First-principles data

| crystal | system | functional | remark | result |
|---|---|---|---|---|
| the reaction CH3CH2CH* → CH3CH2C* + H* on Si-terminated NiSi2(111) | - | harmonic transition-state theory on rev-vdW-DF2 | this method missed its lab check on barriers | log10 of the rate constant of the forward reaction in s⁻¹ at 200 °C -1.7; log10 of the rate constant of the forward reaction in s⁻¹ at 300 °C 1.0; log10 of the rate constant of the forward reaction in s⁻¹ at 400 °C 2.9; log10 of the backward rate constant in site⁻¹ s⁻¹ at 300 °C and unit coverages 5.1 |
| interstitial O at the asymmetric 40.5° grain boundary (5 -14 3)/(-5 -13 6) (Σ23) in bcc Mo | site ranked 54 of 86 from the most stable by a learned potential, 0.66 solute atoms per nm² | r2SCAN | not checked against measurements | segregation energy E_seg, referenced to the lowest-energy site in bulk Mo (negative means segregation is favorable) -1.17 eV |
| amorphous In₂O₃ | O atom (bonded to 4 In; 2.81 Å from the defect) at interstitial H (charge +1; as a hydroxyl; nearest metals In at 2.4 Å, In at 2.4 Å, In at 2.8 Å, In at 2.9 Å and In at 3.3 Å) | HSE06 on r²SCAN geometries | such values missed their lab check; a learned potential made the glass | ¹⁷O QCC (C_Q) 2.50 MHz |
| 1:1 complex formation in water (Ge(OH)₄ + C₂H₄O₂ ⇄ Ge(C₂H₃O₂)(OH)₃(H₂O)) | ligand, in any protonation state: acetate | ωB97M-V/SMD//B3LYP-D4 with no outer waters | not checked against measurements, and ωB97M-V/SMD's mean absolute error on binding constants is 8.1 log units | log10 equilibrium constant (25 °C) -5.5; ΔG°_rxn(25 °C) 31.4 kJ mol⁻¹ |